Calculated properties

r2SCAN meta-GGA run on Al6 Co1 [Cmcm] finished: E_form = -0.16 eV per atom